Calculated properties

formula; space group; method; remark; result
ZrRb2Cl4Br2; I4/mmm, #139; r2SCAN; doubtful; mh* (harmonic average over directions) 1.432 m₀
TaLaSr2O6; C2/m, #12; PBEsol; -; "mh* (harmonic average over directions) 3.240 m₀; VRH shear modulus G 47.93 GPa; modulus of elasticity (Hill average) 128.4 GPa; Poisson's ratio (Voigt–Reuss–Hill average) 0.339; speed of sound (longitudinal, polycrystalline) 5.474 km/s"
HgBeS2; Cm, #8; r2SCAN; -; mh* (harmonic average over directions) 0.439 m₀
HfCdAu2Se2Te2; Fmm2, #42; r2SCAN; -; mh* (harmonic average over directions) 0.505 m₀